Simulation summary

Q: What does DFT (LDA) give for Fe2Th (Fd-3m, #227) (constrained to the ThOs2 lattice)?
A: The total magnetic moment per atom is 1.08 μB/atom.

Q: What does DFT (PBE) give for HfO6V2 (C222, #21)?
A: The total magnetic moment per atom is 0.22 μB/atom.

Task: estimate the LDA (VWN) result for Co7Fe8Ni (P4/mmm, #123) (3 GPa).
Answer: total magnetic moment per atom 2.18 μB/atom

Task: estimate the DFT (PBEsol) result for a 2D sheet of ordered MnSe0.5Te0.5.
Answer: total magnetic moment per atom 0.70 μB/atom

Q: What does DFT (PBE) give for WVO4 (Cmmm) (+0.5% uniaxial strain along [010])?
A: The total magnetic moment per atom is 0.35 μB/atom.

Q: What does DFT (PBE) give for CoCu (C2/m, #12) (shear strain of +3.38% between the [001] and [010] directions)?
A: The total magnetic moment per atom is 0.79 μB/atom.

Task: estimate the TPSS result for Cu2O3 (Pn-3m) (on the lattice of Ag2O3).
Answer: total magnetic moment per atom 0.00 μB/atom

Task: estimate the optB86b-vdW result for LaVO3 (Pm-3m).
Answer: total magnetic moment per atom 0.12 μB/atom